Computed values

According to r2SCAN+rVV10, a free-standing (100) film of 6 cation layers cut from antipolar orthorhombic (Pbca) HfO2 (indexed on a 10.0 × 5.2 × 5.0 Å cell, with 1 HF taken up on each face per 26 Å² cell) (remark: not checked against measurements) has a γ<sub>surf</sub> (mean of both faces, relative to the crystal and free HF at 0 K) of 0.8 J/m², an E<sub>rel</sub> w.r.t. monoclinic P21/c bulk and HF(g) at 0 K of 240.7 meV per cation, an energy of the uncleaved crystal above the bulk monoclinic phase (space group P21/c) of 24.0 meV per cation and an integral adsorption energy per HF, starting from the uncovered film (negative for exothermic uptake) of -2.591 eV.
According to one-shot HSE06 on r2SCAN+rVV10 orbitals and geometries, a free-standing (110) slab of polar orthorhombic (Pca21) ZrO<sub>2</sub> with 16 cation layers (polar axis [001], no adsorbates) (remark: not checked against measurements) has a γ<sub>surf</sub> (mean of both faces) of 1.5 J/m², an E<sub>rel</sub> (reference: bulk monoclinic P21/c) of 284.7 meV per cation and an energy of the uncleaved crystal above the bulk monoclinic phase (space group P21/c) of 62.4 meV per cation.